Computed values

Formula  Space group  Method  Elastic modulus c46 [GPa]
copper scandium selenide CuScSe2  C2/m, monoclinic  r2SCAN  -9.1